{"formula": "otherwise H-terminated Si(110)", "case": "reaction SiH3Cl(g) → SiH3* + Cl* (dissociative adsorption) at two top atoms that face each other across a trough (bare Si and bare Si), 1.25 nm² supercell", "xc": "r²SCAN+rVV10", "d(Si-Si) of the new bond, product [angstrom]": 2.36, "r(Cl-Si), bond formed, in the product geometry [angstrom]": 2.09}